C vacancy near the SiO2 interface on both polar faces of 4H-SiC (model 3), interface 1: SiO2 on Si-face 4H-SiC(0001), depth in SiC: 1.2 Å, nearest neighbors of site: 4 Si by HSE06 (remark: one site in one model; the defect moves or rebonds away from this site; this method missed its lab check) => transition level above valence band of 4H-SiC (+2/0) 1.35 eV, transition level below conduction band of 4H-SiC (+2/0) 1.78 eV, transition level above valence band of amorphous SiO2 (+2/0) 3.86 eV, transition level below conduction band of amorphous SiO2 (+2/0) 3.61 eV